Calculations on hexagonal GeInP (P63mc, no. 186) (under biaxial strain of -3% in the (11-20) plane) with HSE06 yield an electronic density of states near the Fermi level (within about 0.2 eV) of 0.296 states/eV per atom.
Calculations on hexagonal AuGaSc (P-62m, no. 189) with HSE12s yield an electronic density of states near the Fermi level (within about 0.2 eV) of 0.192 states/eV per atom.
Calculations on orthorhombic Mo3Ta3W2 (Immm, no. 71) (+2.4% uniaxial deformation along [010]) with LDA (VWN) yield an electronic density of states near the Fermi level (within about 0.2 eV) of 0.478 states/eV per atom.
Calculations on orthorhombic GePtRu3Si2Zr2 (Amm2, no. 38) with r2SCAN (remark: doubtful: the average over energy may be far from the value at the Fermi level itself, and can even change the other way) yield an electronic density of states near the Fermi level (within about 0.2 eV) of 0.549 states/eV per atom.
With PBEsol, we obtain for orthorhombic Hg2SSn2Te3 (Pmmm, no. 47) an electronic density of states near the Fermi level (within about 0.2 eV) of 0.353 states/eV per atom.
With r2SCAN, we obtain for cubic K3MoO4 (I-43m, no. 217) an electronic density of states near the Fermi level (within about 0.2 eV) of 0.576 states/eV per atom, a spin polarization P close to the Fermi level of 100 % and a maximum spin magnetic moment on a single atom of 0.748 Bohr magnetons.
With HSE06, we obtain for Au5Bi (P2/m) (remark: doubtful: it relaxed to a cell whose proportions differ from the given one's by over 8%) an electronic density of states near the Fermi level (within about 0.2 eV) of 0.280 states/eV per atom.
Calculations on tetragonal Ge3Pb (I-42d, no. 122) with HSE06 yield an electronic density of states near the Fermi level (within about 0.2 eV) of 0.022 states/eV per atom.